DFT results

crystal; space group; method; V/N [Å³ per atom]
MnCaO2; Pmmn, #59; r²SCAN+U; 12.3
ZnAuCa2Ge2; Pmc21, #26; DFT-r2SCAN; 20.7
CrNiO3; R3c, #161; r²SCAN+U; 9.4
NiNa2Cl6; Fm-3m, #225; DFT-PBE; 23.5